Computed values

- Li3Ba3Zn2P2 (space group R3m), (0001) surface: RPBE dissociative adsorption barrier of gas-phase N<sub>2</sub> (RPBE) 1.09 eV, RPBE energy barrier for N<sub>2</sub> dissociation from the molecularly adsorbed state 1.37 eV, E<sub>TS</sub> for N<sub>2</sub> dissociation in RPBE 1.09 eV, non-dissociative N<sub>2</sub> adsorption energy with the RPBE functional -0.28 eV, RPBE dissociative adsorption energy of N<sub>2</sub> (adjacent fragments) -0.29 eV
- B2 OsTi(110) surface: RPBE (remark: on (110), nearest to Os) dissociative adsorption barrier of gas-phase N<sub>2</sub> (RPBE) 0.20 eV, RPBE energy barrier for N<sub>2</sub> dissociation from the molecularly adsorbed state 0.74 eV
- Ni<sub>2</sub>Si<sub>2</sub>Sm(103) surface (space group I4/mmm): RPBE dissociative adsorption barrier of gas-phase N<sub>2</sub> (RPBE) 1.32 eV, RPBE energy barrier for N<sub>2</sub> dissociation from the molecularly adsorbed state 1.61 eV, E<sub>TS</sub> for N<sub>2</sub> dissociation in RPBE 1.32 eV, non-dissociative N<sub>2</sub> adsorption energy with the RPBE functional -0.29 eV, RPBE dissociative adsorption energy of N<sub>2</sub> (adjacent fragments) -0.24 eV
- CaSb<sub>2</sub>ThZr<sub>2</sub>(001) surface (space group Pmma): RPBE (remark: on (001), next to Ca, Sb and Th) dissociative adsorption barrier of gas-phase N<sub>2</sub> (RPBE) 1.40 eV, RPBE energy barrier for N<sub>2</sub> dissociation from the molecularly adsorbed state 1.87 eV, E<sub>TS</sub> for N<sub>2</sub> dissociation in RPBE 1.40 eV